Calculated properties

InGaAlN3 (space group Cm) / r²SCAN / bulk modulus 180 GPa
Ca2Na2SeTeF2 (space group P4mm) / DFT-LDA / volume 19.6 Å³ per atom
HfNb2TaN4 (space group P3m1) / r²SCAN / volume 10.8 Å³ per atom
LaZnGe (space group P4/nmm) / HSE / energy of formation -0.45 eV per atom
CdZn3Se3Te (space group R3m) / Stillinger-Weber (force field) / volume 25.3 Å³ per atom
Hf2TaVS4Se4 (space group C2/m) / rVV10 / density of states within about 0.4 eV of the Fermi level 0.404 states/eV per atom / spin polarisation near the Fermi level 57.58 % / largest spin moment on one atom 1.588 μB
K3InI4 (space group I4/mmm), +3% uniaxial strain along [100] / r²SCAN (remark: without LO-TO splitting) / top optical phonon 112 cm⁻¹
In2Au3As5 (space group R3m) / MACE-MPA-0 (machine-learned potential) / shear modulus (Hill average) 10.65 GPa / Young's modulus (Hill average) 30.01 GPa / elastic constant C11 77.84 GPa / elastic constant C12 50.93 GPa / elastic constant C13 41.89 GPa / elastic constant C33 71.04 GPa
Ga2SeS (space group R3m), -0.5% uniaxial strain along [1-100] / rVV10 / volume 23.9 Å³ per atom
CoNiCuAl3 (space group Amm2) / GGA-PBEsol / volume 12.3 Å³ per atom
In4P2AsSb (space group I-4) / PET-OMAD-S (machine-learned potential) / energy of formation -0.15 eV per atom
Rb2LuScS4 (space group P2/m) / MACE-MPA-0 (machine-learned potential) / volume 25.6 Å³ per atom
Cs2MgI3Cl (space group Immm) / r²SCAN / mean electron mass 0.44 electron masses
Cu2HgSiSe4 (space group I-42m), -3% biaxial strain in the (001) plane / HSE (remark: without LO-TO splitting) / top optical phonon 440 cm⁻¹
HfIrCu2 (space group P4/mmm) / r²SCAN / volume 14.5 Å³ per atom
δ-Al3Ni2, under +1.5% shear between [0001] and [11-20] / GGA-PBEsol / lowest optical phonon at the zone centre (negative if imaginary) 202.0 cm⁻¹